DFT results

compound, space group, case, method, result
Ti5Ru4Ga, P4/mmm, "(110) surface, 4.3 Å film", PBEsol, vacuum work function 4.36 eV
ZrTi2Fe3, P4/mmm, "(110) surface, 8.4 Å film", PBEsol, surface formation energy 2.46 J/m^2